S diffusion along the Σ13 (431)[-111] symmetric tilt grain boundary in fcc Cu; RPBE (remark: the same calculation in r2SCAN missed its lab check); migration barrier of the pair of substitutional S and a vacancy on Cu sites (along [-111]): 1.04 eV; migration barrier of the pair of substitutional S and a vacancy on Cu sites (along [2-57]): 1.04 eV